First-principles data

Cu<sub>2</sub>GaBiO<sub>6</sub> (R3) was studied in SevenNet-0 (machine-learned potential), where its shear modulus (Hill average) equals 32.56 GPa, its Young's modulus (Hill average) equals 90.41 GPa, its elastic constant C11 equals 203.2 GPa, its elastic constant C12 equals 136.3 GPa, its elastic constant C13 equals 96.10 GPa and its elastic constant C33 equals 170.5 GPa.
Within HSE06+D3, C<sub>3</sub>S<sub>2</sub> (Cmce) (at a pressure of 0.5 GPa) is found to have a longest distance from S to its first shell of neighbours of 1.542 Å and a change in volume of -7.646 %.
Within DFT-r2SCAN, ZrS<sub>2</sub> (Fd-3m) is found to have an energy of formation of -1.8 eV per atom. Experimentally, ZrS2 (P-3m1) has a formation enthalpy of -135.3 kcal/mol (298 K).
Ti2CoAl3 (R-3m) was studied in DFT-HSE06, where its energy of formation equals -0.3 eV per atom.